tetragonal AgCoCu2 (P4/mmm) by PET-OMat-S (machine-learned potential) → bulk modulus 132 GPa
monoclinic Ga2O8Sc2Si (C2/m), neutral O vacancy defect (next to 3 Ga and 1 Sc), 39-atom cell, chemical potentials of the pure elements by DFT (PBEsol) → formation energy 4.87 eV
cubic AsNiSe (P2_13), Te atom occupying a Se lattice site, 1 of 8 replaced by DFT (PBE) → lattice constant a 5.913 Å, mean distance from the doped site to its 4 nearest neighbours 2.564 Å, change in volume per atom 1.706 %
Sn (P63/mmc) by PBE+D3(BJ) (remark: doubtful) → density of states within about 0.2 eV of the Fermi level 0.047 states/eV per atom
rhombohedral Al2GaInO6 (R3), neutral Ga vacancy defect, 40-atom cell, chemical potentials of the pure elements by PET-OMat-S (machine-learned potential) → formation energy 8.53 eV
orthorhombic Al2AsGaSb2 (Imm2), (100) face, 8.6 Å thin film by DFT (PBE) → computed band gap 0.92 eV
W2MoSi6 (C222) by DFT (PBEsol) → volume 13.3 Å³/atom
tetragonal CoNiPt (P4/nmm), (100) face, 3.9 Å thin film by DFT (PBEsol) (remark: doubtful) → surface energy 2.48 J/m2
zinc-blende InP (F-43m), neutral H interstitial, 32-atom cell, In-rich by PBE+D3(BJ) (remark: doubtful: it includes the strain energy of another functional's geometry) → formation energy 1.62 eV
CuBiTeSe (Pmc21), (010) surface, 13.1 Å film by PBE+D3 → electron affinity 4.54 eV
hexagonal tungsten disulfide (WS2) (P6_3/mmc), nanosheet, 1L nanosheet by DFT (r2SCAN) (remark: doubtful: it includes the strain energy of another functional's geometry) → formation energy -0.93 eV/atom
trigonal ordered Ga0.5Al0.5N (P3m1) by DFT (PBE) → lattice constant a 3.173 Å, lattice constant c 10.28 Å, density 4.624 g/cm³, mean distance to the nearest neighbour 1.925 Å, shortest distance between two atoms 1.908 Å